compound, space group, case, theory, remark, result
Ir4Sc3Ti(110) slab, P4/mmm, 6.6 Å film, HSE06, -, electron work function 4.3 eV
Al4GaIn3N8, P3m1, "P_N defect (site 2 of 8), 1 in 32", mBEEF, doubtful: it includes the strain energy of another functional's geometry, substitution energy 1.4 eV
FeOsAl4, Pmc21, -, PBEsol+SOC, -, D(E) averaged from about 0.4 eV below to about 0.4 eV above E_F 0.468 states/eV per atom; maximum local spin moment 0.370 μ_B; maximum absolute m_orb over all atomic sites 0.010 μ_B
LiO3Ru(001) slab, Pnma, 7.5 Å film, HSE06, doubtful: it includes the strain energy of another functional's geometry, surface energy per unit area 0.4 J/m²
chalcopyrite ZnGeAs2, I-42d, "Pt substituting for Ge, 1 in 8", BEEF-vdW, doubtful: it includes the strain energy of another functional's geometry, substitution energy 0.8 eV
La5O12Ti2, C2/m, "neutral Vac_Ti defect, 38-atom cell, from the pure elements", PET-OMat-S (machine-learned potential), -, defect formation enthalpy ΔH_f 14.2 eV
Al5In, P4/mmm, "neutral Vac_Al defect (site 3 of 3), 54-atom cell, In-rich", PBEsol, -, defect formation enthalpy ΔH_f 0.4 eV
Ge3Hf3Zr2, P6_3/mcm, "Ta_Zr defect, 1 in 8", PBEsol, -, D(E) averaged from about 0.4 eV below to about 0.4 eV above E_F 0.504 states/eV per atom
HgMnSe2(11-20) slab, R-3m, 5.0 Å film, r2SCAN, -, D(E) averaged from about 0.2 eV below to about 0.2 eV above E_F 0.311 states/eV per atom; near-E_F spin polarization 90.52 %; maximum local spin moment 3.742 μ_B
D022 Al3Ta, -, "Zr_Ta defect, 1 in 9", MACE-MPA-0 (machine-learned potential), -, substitution energy -0.4 eV
CrN2TiW2(110) slab, P4mm, 8.4 Å film, r²SCAN+rVV10, -, electron work function 4.0 eV
AsBiLaNi2, P4/nmm, -, r2SCAN, -, average volume per atom 20 A^3/atom